Calculated properties

monoclinic Pd3Te2Se2 in Cm, monoclinic by SG4 (remark: doubtful: it includes the strain energy of another functional's geometry) -> E_mix (ref. Pd3Te4 and Pd3Se4, both C2/m) 7.415 meV/atom